With SCAN, we obtain for ordered Sn₀.₅Ge₀.₅Te (100) in #43 (film thickness 19.4 Å) an ionization energy of 4.57 eV.
Calculations on S on the P site (S_P) in C2 In1 Nb4 P1 in #187 (substituted fraction x = 1/4) with SevenNet-0 (machine-learned potential) yield a substitution energy of -0.31 eV.
Calculations on the (110) surface of IrNiO4 in I41md (8.8 Å film) with DFT-PBEsol (remark: doubtful) yield a largest spin moment on one atom of 0.091 μB.
With MACE-MPA-0 (machine-learned potential), we obtain for Co2 Si3 Ti2 Zr1 in #63 a formation energy of -0.81 eV per atom.
Calculations on Br1 Cl1 Pb1 (110) in #62 (film thickness 7.8 Å) with DFT-r2SCAN yield an ionization energy of 7.01 eV.
Calculations on the (10-10) surface of FePt2 in P-62m (12.7 Å film) with DFT-r2SCAN yield a magnetic moment of 1.37 μB per atom.
Calculations on a substitutional Pb dopant (Pb_V) in V (vanadium) in #229 (substituted fraction x = 1/54) with DFT-PBEsol (remark: doubtful) yield a substitution energy of 0.59 eV.
Calculations on the (0001) facet of Co₂Se₃ (cobalt(III) selenide) in #167 (film thickness 5.2 Å) with DFT-PBEsol yield a magnetic moment of 0.34 μB per atom.
Calculations on a neutral O vacancy (V_O) (next to 1 Fe) in Ba3 Fe1 O4 in #167 (relative to the pure elements, supercell of 32 atoms) with r2SCAN+rVV10 yield a formation energy of 5.66 eV.
With DFT-PBEsol, we obtain for Hf1 Se2 Sn1 Te2 (100) in #12 (film thickness 18.6 Å) a surface energy of 0.07 J/m².
With vdW-DF-C09, we obtain for Al1 Ba2 Ge4 Mg3 in #115 (remark: doubtful: it includes the strain energy of another functional's geometry) a formation energy of -0.53 eV per atom.
Calculations on Ac1 At3 (0001) in #176 (film thickness 9.8 Å) with DFT-HSE06 yield an ionization energy of 6.17 eV.
Calculations on Al2 Au8 Mg1 in #12 with DFT-PBEsol yield an elastic Debye temperature of 196.3 K.
Calculations on a neutral K vacancy (V_K) (site 1 of 2) in K3 O9 Pb1 Ta2 in #164 (supercell of 30 atoms) with DFT-HSE06 yield a density of states within about 0.4 eV of the Fermi level of 0.449 states/eV per atom.
With HSE06+D3, we obtain for a 2D sheet of Bi2 S1 Se2 in #160 (2L) a cleavage energy of 0.24 J/m².
With DFT (LDA), we obtain for Y2ZnIn in Fm-3m (remark: doubtful: it includes the strain energy of another functional's geometry) a formation energy of -0.47 eV per atom.
With WC, we obtain for Y6C2PS3 in C2/m a density of states within about 0.4 eV of the Fermi level of 0.170 states/eV per atom.
Calculations on Ti10Sn7 in P-31m with PET-OMAD-S (machine-learned potential) yield a formation energy of -0.44 eV per atom.
With vdW-DF-cx, we obtain for S on the Se site (S_Se) (next to 1 Mo and 2 Ti) in Mo3 Se3 Te5 Ti1 in #1 (substituted fraction x = 1/6) a density of states within about 0.4 eV of the Fermi level of 0.469 states/eV per atom.
Calculations on a neutral Zn vacancy (V_Zn) in Ir1 Y1 Zn4 in #216 (relative to the pure elements, supercell of 24 atoms) with DFT-PBEsol yield a formation energy of 1.55 eV.
With r2SCAN+D3(BJ)-ATM, we obtain for Cu1 Ir1 Ru1 (001) in #129 (film thickness 10.8 Å) a density of states within about 0.2 eV of the Fermi level of 0.992 states/eV per atom.
With DFT-HSE06, we obtain for Cs2 F5 Mo1 O1 (100) in #107 (film thickness 9.7 Å) a magnetic moment of 0.11 μB per atom.
With DFT-PBEsol, we obtain for Cu5Pt3Ni6 in Cm a mean distance from Pt to its 12 nearest neighbours of 2.628 Å.
Calculations on Zn on the Ga site (Zn_Ga) in Al2 Ga1 P3 in #4 (substituted fraction x = 1/4) with DFT-r2SCAN yield a calculated widest gap near the Fermi level of 1.957 eV and a calculated gap between filled and empty levels of 0.000 eV.